DFT results

rigid-ion Morse (force field) predicts that Li6ZnO4 (space group P42/nmc) (+1.5% biaxial strain in the (001) plane) has a strain energy per atom of 1.693 meV atom⁻¹ and a direction-averaged in-plane stress σ$_{ip}$ (positive for tension) of 2.043 GPa. DFT-LDA gives InB2P3 (space group Fmm2) (remark: doubtful) a density of states N(E) averaged over approximately E$_{F}$ ± 0.2 eV of 0.102 states/eV per atom. r2SCAN meta-GGA predicts that Hf$_{2}$N (space group No. 136) (remark: without LO-TO splitting) has a highest Γ-point phonon frequency of 565 1/cm. GGA-PBEsol predicts that InGaAl2O6 (space group R3) has a total (electronic + ionic) dielectric constant of 12.9. GGA-PBE gives InCu$_{3}$O$_{2}$ (space group No. 3) ((001) plane strained biaxially by +1.2%) a strain energy per atom of 0.232 meV atom⁻¹ and a direction-averaged in-plane stress σ$_{ip}$ (positive for tension) of 0.318 GPa. In experiments on Cd0.8Zn0.2Te (alloy, F-43m), the optical gap is 1.57 eV (300 K, transmission cut-on energy, optical transmission). GGA-PBE gives Cd$_{4}$ZnTe$_{5}$ (space group No. 44) a calculated E$_{gap}$ of 0.66 eV. GGA-PBEsol predicts that NaAuH$_{2}$O$_{2}$ (space group No. 6) (at a pressure of 4 GPa) has a density of states N(E) averaged over approximately E$_{F}$ ± 0.2 eV of 0.116 states/eV per atom. GGA-PBEsol predicts that InLiH$_{2}$F$_{2}$ (space group No. 160) (at a pressure of 8 GPa) has a CBM effective mass of 0.46 m_e. GGA-PBE gives scheelite-type RbReO$_{4}$ a CBM effective mass of 2.54 m_e. DFT-LDA predicts that InSbSeTe$_{2}$ (space group No. 160) has a formation energy from the elements of -0.25 eV per atom. PET-MAD-S 1.6 (machine-learned potential) gives Zn$_{5}$S$_{2}$Se$_{2}$Te (space group No. 119) a volume of 22.5 Å³/atom. r2SCAN meta-GGA predicts that TiCoCu$_{2}$ (space group No. 99) ((001) plane strained biaxially by +1.5%) has a DOS at E$_{F}$ of 0.458 states/eV per atom and an avg. Fermi velocity v$_{F}$ of 3.504 10⁵ m/s.